Formula & Symmetry & Method & Bulk modulus K [GPa] \\
\hline
Sn5Mn9Nb4TaTi & I-4, #82 & DFT (r2SCAN) & 116 \\
ZrTaN3 & R3c & DFT (r2SCAN) & 241 \\
ClO3Sc4Ge4F27 & P1, #1 & r²SCAN+rVV10 & 33 \\
Ru2CaGe2 & I4/mmm, #139 & DFT (r2SCAN) & 113 \\